Simulation summary

DD-PBE0 on HSE06 geometries run on monoclinic HfO2, yttrium substitutional on hafnium adjacent to lithium in an interstitial position, charge +1, spin 1/2, about C1 symmetry, nucleus: Hf with 7 O at 2.03 to 2.23 Å, 2.23 Å from the atom with the most spin (remark: a lower, rearranged state exists; the isotropic part lacks core polarization) finished: A_iso(¹⁷⁷Hf) = -13.6 MHz, ¹⁷⁷Hf dipolar HFC A_dip (A∥ = A_iso + 2A_dip) = -0.63 MHz